crystal & symmetry & system & theory & donor level of interstitial hydrogen below the conduction-band minimum [eV] & acceptor level above the VBM [eV] & deepest defect level measured from the nearest band edge [eV] \\
\hline
spinel Y$_{2}$CaS$_{4}$ & - & H interstitial & r²SCAN, against HSE06's band edges & 0.84 & 2.69 & 0.84 \\
GaInS$_{3}$ & No. 2 & H interstitial & r²SCAN, against HSE06's band edges & 0.56 & 2.51 & 0.56 \\
Ba5W2O11 & Immm & interstitial H & r²SCAN+rVV10, against HSE06's band edges & 1.05 & 4.01 & 1.05 \\
TaO$_{5}$P & No. 63 & H interstitial & r²SCAN, against HSE06's band edges & 0.76 & 4.59 & 0.76 \\